Crystal, Space group, System, Theory, Remark, ΔE_sub [eV]
Ga₂NiFe, No. 123, "Ru dopant on a Fe site, 1 in 8", r2SCAN+rVV10, "doubtful: the cells may be in different spin or electronic states, so their differences needn't come from the stated change", -2.11
ZrSnS4, P1, "Ta substituting for Sn (site 1 of 2), 1 in 4", r2SCAN+D3(BJ)-ATM, -, -2.33
Ge₅Si, No. 157, "P dopant on a Si site, 1 in 6", HSE06, doubtful, 0.62
Ca2MnSbO6, P21/m, "Pt substituting for Mn, 1 in 4", r2SCAN, not the ground state, 4.75
Sc₈GeAs₅, No. 82, "Lu dopant on a Sc site (site 2 of 2), 1 in 16", PBEsol, -, 0.19
zircon-type ZrSiO₄, -, "B dopant on a Si site, 1 in 8", LDA, doubtful: it includes the strain energy of another functional's geometry, 3.82
PtFrF₆, No. 166, "Ag dopant on a Pt site, 1 in 4", PET-MAD-S 1.6 (machine-learned potential), doubtful: it relaxed to a cell whose proportions differ from the given one's by over 8%, 3.44
YScPt2, Fm-3m, "Nb substituting for Sc, 1 in 8", r2SCAN+rVV10, -, 2.35
Sb₄STe₅, -, "P dopant on a Te site (site 3 of 3) in a sheet, 1 in 10", GAM, doubtful, 1.51
BiAgF₄, No. 109, "Sn dopant on a Bi site, 1 in 4", MACE-MPA-0 (machine-learned potential), -, 0.13
InNbO4, P2/c, "Pb substituting for Nb, 1 in 4", PET-OMat-S (machine-learned potential), -, 7.81
Sn₇Pd₅, No. 107, "In dopant on a Sn site (site 2 of 3), 1 in 21", HSE06, -, -0.34